Computed values

| formula | symmetry | system | theory | a-axis lattice constant [Å] | cell length c [Å] | average distance from the dopant site to its 12 nearest neighbors [Å] | volume change per atom [%] |
|---|---|---|---|---|---|---|---|
| ZrHfYLi | P3m1 | point defect Ta$_{\mathrm{Hf}}$, with 11.1% tantalum | DFT-PBEsol | 3.206 | 10.58 | 3.091 | -0.993 |